Simulation summary

r2SCAN run on GaAu6Ba2 (P-3m1) finished: ρλ product along the least favorable axis = 22.5 ×10⁻¹⁶ Ω m²
r2SCAN run on Cr4Ir5Zn (P4/mmm) finished: ρλ product along the least favorable axis = 23.4 ×10⁻¹⁶ Ω m²
r2SCAN+rVV10 run on MoV2S6 (C2/m) finished: ρλ product along the least favorable axis = 241 ×10⁻¹⁶ Ω m²
r2SCAN run on In3Mo4Sc2C3 (C2/c) finished: ρλ product along the least favorable axis = 35.2 ×10⁻¹⁶ Ω m²